Simulation summary

Q: What does DFT (r2SCAN) give for Al₂AuCr (space group P4/mmm)?
A: The sizes of spin moments (with spin-orbit coupling, Cr) is 3.00 μB.

Task: estimate the DFT (r2SCAN) result for Ba₂O₆OsPd (space group C2/m).
Answer: sizes of spin moments (with spin-orbit coupling, Os) 0.73 μB

Q: What does DFT (r2SCAN) give for HfCo4B4 (space group P42/n)?
A: The sizes of spin moments (with spin-orbit coupling, Co) is 0.63 μB.

Q: What does r2SCAN+U give for Lu2Co(SO4)2(TeO3)2 (space group P-1)?
A: The sizes of spin moments (with spin-orbit coupling, Co) is 2.61 μB and the net spin moment (with spin-orbit coupling) is 3.00 μB per formula unit.

Q: What does DFT (r2SCAN) give for LiNa₄Pa₃S₈ (space group R-3m)?
A: The sizes of spin moments (with spin-orbit coupling, Pa) is 0.93 μB and the net spin moment (with spin-orbit coupling) is 3.79 μB per formula unit.

Task: estimate the r2SCAN+U result for K₂O₇PuTa₂ (space group I4/mmm).
Answer: sizes of spin moments (with spin-orbit coupling, Pu) 4.82 μB

Task: estimate the r2SCAN+rVV10 result for Cl₈CsOsTl₂ (space group P2/m).
Answer: sizes of spin moments (with spin-orbit coupling, Os) 1.32 μB

Task: estimate the r2SCAN+U result for Cu₅Mo₃O₃₀Sr₁₀W₂ (space group P-1).
Answer: sizes of spin moments (with spin-orbit coupling, Cu) 0.72 μB

Task: estimate the DFT (r2SCAN) result for Cr₆P₄U (space group P-6m2).
Answer: sizes of spin moments (with spin-orbit coupling, U) 1.89 μB

Q: What does DFT (r2SCAN) give for AlNp₃O₁₂Rb₂ (space group R-3m)?
A: The sizes of spin moments (with spin-orbit coupling, Np) is 0.57 μB.

Task: estimate the DFT (r2SCAN) result for LaHf2Ni9 (space group R-3m).
Answer: sizes of spin moments (with spin-orbit coupling, Ni) 0.10 μB and net spin moment (with spin-orbit coupling) 0.62 μB per formula unit

Q: What does r2SCAN+rVV10 give for CmTlPo₂ (space group R-3m)?
A: The sizes of spin moments (with spin-orbit coupling, Cm) is 6.72 μB.

Q: What does DFT (r2SCAN) give for Al₂O₉PuSr₃ (space group P-3m1)?
A: The sizes of spin moments (with spin-orbit coupling, Pu) is 0.00 μB.

Q: What does DFT (r2SCAN) give for AgPu2O8 (space group C2/m)?
A: The sizes of spin moments (with spin-orbit coupling, Ag) is 0.35 μB and the sizes of spin moments (with spin-orbit coupling, Pu) is 0.96 μB.

Task: estimate the DFT (r2SCAN) result for Ba₂O₈Pu₃ (space group C2/m).
Answer: sizes of spin moments (with spin-orbit coupling, Pu) 3.38 μB and net spin moment (with spin-orbit coupling) 11.52 μB per formula unit

Q: What does r2SCAN+U give for AlBaO₅U (space group C2/c)?
A: The sizes of spin moments (with spin-orbit coupling, U) is 0.82 μB.